Simulation summary

1. ordered Y$_3$Ta$_{0.5}$Nb$_{0.5}$O$_7$ (No. 12), neutral O-site vacancy (site 2 of 5), 44-atom cell, μ$_i$ = μ$_i$(pure element): SevenNet-l3i5 (machine-learned potential) E$_{form}$ 5.1 eV
2. Hf2Zr2S7Te (Pm), Cl substituting for S (site 3 of 7), 1 in 14: r2SCAN+D3(BJ) N(E) within ~0.4 eV of E$_F$ 0.270 states/eV per atom
3. FeNbTa$_4$ (No. 12): r²SCAN density 14.38 g/cm^3, ⟨d$_{NN}$⟩ 2.734 Å, unit-cell parameter a 10.32 Å, lattice parameter b 3.235 Å, c 6.372 Å, β angle of the conventional unit cell 108.7 °
4. Ga$_5$N$_2$P$_3$ (No. 44), (100) face, 7.1 Å thick: r2SCAN+D3(BJ) surface energy 1.0 J/m2
5. Pt$_3$V$_2$Se$_5$Te$_5$ (No. 1), neutral Pt self-interstitial, 30-atom cell, μ$_i$ = μ$_i$(pure element): r2SCAN+D3(BJ) E$_{form}$ 0.4 eV
6. ordered In$_{0.625}$Ga$_{0.375}$Se$_{0.625}$S$_{0.375}$ (No. 156), neutral Ga-site vacancy (site 1 of 3), 48-atom simulation cell: r2SCAN+D3(BJ) mean outward NN displacement Δr around the defect -0.485 Å, largest host-atom relaxation distance 1.210 Å
7. Ir4 Mn1 Si3 Y2 (P-4m2, #115), scandium substitutional on yttrium, 1 of 8 replaced: PET-OMat-S (machine-learned potential) (remark: not the ground state) energy of substitution 0.6 eV
8. Mg3Ga (Pm-3m): optB86b-vdW (remark: doubtful: it includes the strain energy of another functional's geometry) heat of formation -0.1 eV atom⁻¹
9. Ti$_4$CO$_5$ (No. 2): GFN1-xTB (tight binding) N(E) within ~0.4 eV of E$_F$ 1.385 states/eV per atom
10. Al$_2$YLa (No. 123), (110) face, 20.6 Å thick: r²SCAN surface energy 1.0 J/m2
11. TaZn$_2$N$_3$ (No. 36), (100) face, 9.7 Å thick: MACE-MPA-0 (machine-learned potential) surface energy 0.9 J/m2
12. Pt$_3$CaP (No. 107), neutral P-site vacancy, 25-atom simulation cell: r2SCAN+SOC N(E) within ~0.4 eV of E$_F$ 0.353 states/eV per atom
13. Bi$_2$InSc$_3$O$_4$ (No. 38): MACE-MPA-0 (machine-learned potential) heat of formation -2.2 eV atom⁻¹
14. Co$_2$AsTe$_2$ (No. 194): HSE03 calculated band gap E$_g$ 0.0 eV
15. Ti$_3$Al$_4$C$_6$ (No. 166): PET-OMat-S (machine-learned potential) polycrystalline shear modulus in the Voigt-Reuss-Hill approximation 122.3 GPa, Young's modulus (Voigt–Reuss–Hill average) 302.3 GPa, second-order elastic constant C$_{11}$ 365.2 GPa, second-order elastic constant C$_{12}$ 142.2 GPa, second-order elastic constant C$_{13}$ 89.62 GPa, second-order elastic constant C$_{33}$ 348.5 GPa
16. Bi2In2Sb2Te9, Mg substituting for Bi in a sheet, 1 in 4: vdW-DF-cx (remark: doubtful: it includes the strain energy of another functional's geometry) energy of substitution -0.7 eV
17. In$_2$La$_5$As (No. 140), Sb substituting for As, 1 in every 4 substituted: r²SCAN N(E) within ~0.4 eV of E$_F$ 0.916 states/eV per atom
18. ordered Cd$_{0.5}$Hg$_{1.5}$GeTe$_4$ (No. 5): AM05 calculated band gap E$_g$ 0.8 eV
19. AlPd$_2$La$_5$ (No. 69): r²SCAN unit-cell parameter a 11.61 Å, lattice parameter b 11.61 Å, c 13.78 Å
20. SnLa (No. 63), (001) face, 6.6 Å thick: r²SCAN surface energy 0.9 J/m2
21. WYO$_4$ (No. 65), (010) face, 13.8 Å thick: HSE06 E$_{vac}$ − E$_F$ 3.8 eV
22. NiTi$_2$ (No. 140), (101) face, 13.2 Å thick: LDA (remark: doubtful: it includes the strain energy of another functional's geometry) surface energy 2.4 J/m2
23. SnCdO$_2$ (No. 1), neutral Sn-site vacancy (site 1 of 3), 24-atom simulation cell: HSE06+D3(BJ) (remark: doubtful) total magnetic moment per cell 0.500 μB, max. atomic spin moment m$_s$ 0.139 μB
24. Mg3CdZn3O7 (Cm), neutral Cd-on-Mg antisite (site 1 of 3), 28-atom cell, from the pure elements: r2SCAN+rVV10 E$_{form}$ 3.6 eV